First-principles data

formula & space group & method & remark & lowest optical phonon at the zone centre (negative if imaginary) [cm⁻¹] \\
\hline
Ni2Al5 & C2/c & PET-OMat-S (machine-learned potential) & - & 100.2 \\
hexagonal BiFrZn & P-6m2 & GGA-PBEsol & - & 39.99 \\
tetragonal Au2BaGaMg & I-4m2 & PET-MAD-S 1.6 (machine-learned potential) & doubtful: it relaxed to a cell whose proportions differ from the given one's by over 8% & 63.76 \\
tetragonal GeLaMn2Si & I4mm & r²SCAN & doubtful & 127.4 \\
hexagonal Co3Ti4 & P63/m & SevenNet-0 (machine-learned potential) & - & 82.80 \\
orthorhombic F7RbTl2 & Cmmm & PET-MAD-S 1.6 (machine-learned potential) & - & -30.36 \\
tetragonal BNi2Rh4Ti2 & I4/mmm & PET-OMat-S (machine-learned potential) & - & 71.69 \\
tetragonal HfIr2Y & P4/mmm & PET-OMAD-S (machine-learned potential) & - & 85.89 \\
trigonal Pb6Se5Te & P-3m1 & PET-OMAD-S (machine-learned potential) & - & 26.50 \\
orthorhombic Co2LaZn5 & Immm & SevenNet-l3i5 (machine-learned potential) & - & 63.63 \\
tetragonal FeNbNi2 & I4/mmm & GGA-PBEsol & - & 189.4 \\
orthorhombic PtSeSn & Pca21 & GGA-PBEsol & - & 78.70 \\
NbWMn4 & P-3m1 & PET-OMat-S (machine-learned potential) & - & 78.38 \\
Cs3TaO4 & I-42m & MACE-MPA-0 (machine-learned potential) & - & 30.63 \\
BaScAgS2Se & Cmcm & MACE-MPA-0 (machine-learned potential) & - & 27.51 \\
tetragonal Ag8Ni & I4/mmm & GGA-PBEsol & - & 89.47 \\
TlCrVI6 & P312 & GGA-PBEsol & - & 26.68 \\
monoclinic Ag3Al5 & Cm & GGA-PBEsol & - & 75.51 \\
MgPtCuIn & F-43m & GGA-PBEsol & - & 87.70 \\
orthorhombic Ir2MgRhY3Zn2 & Amm2 & GGA-PBEsol & - & 86.99 \\
HfNbCN & P3m1 & PET-MAD-S 1.6 (machine-learned potential) & - & 93.24 \\
tetragonal IrMgZn & I4mm & GGA-PBEsol & - & 164.5 \\
rhombohedral CoCu6 & R-3m & GGA-PBEsol & - & 53.16 \\
tetragonal Al2SmZn2 & I4/mmm & SevenNet-l3i5 (machine-learned potential) & not the ground state & 85.76 \\
orthorhombic S2Sc2Te & Immm & MACE-MPA-0 (machine-learned potential) & - & 48.33 \\
rhombohedral Au2CaMg & R-3m & PET-OMAD-S (machine-learned potential) & - & 67.50 \\
hexagonal Al2CIn & P63/mmc & r²SCAN & - & 44.52 \\
ScSbSe & P4/nmm & GGA-PBEsol & - & 47.46 \\
Ba6PN2 & C2/m & SevenNet-l3i5 (machine-learned potential) & - & 28.51 \\
HgGe2S2 & R-3m & PET-OMAD-S (machine-learned potential) & - & 19.24 \\
hexagonal As2BaHf & P63/mmc & PET-OMat-S (machine-learned potential) & - & 45.01 \\
Sr2CuGe2 & C2/m & GGA-PBEsol & - & 53.21 \\